First-principles data

Cd<sub>2</sub>Hg<sub>2</sub>ZnTe<sub>5</sub> [Cm]
functional: PBEsol
lowest optical phonon frequency at Γ (imaginary shown as negative): 22.50 cm⁻¹